Calculated properties

monoclinic BiSc3Se6 [Pm, No. 6]
functional: DFT-LDA
remark: doubtful
hole mass (harmonic mean over directions): 0.708 m_e

HfSi4C5 [P3m1]
functional: GFN1-xTB (tight binding)
remark: doubtful
mean electron mass: 7.29 m_e

tetragonal Ti2PdAl8 [P4/mmm, No. 123]
functional: SevenNet-0 (machine-learned potential)
remark: without LO-TO splitting
top optical phonon: 286 cm-1

tetragonal CsKMg2Sb2 [P4mm, No. 99]
functional: vdW-DF2
energy of formation: -0.68 eV/atom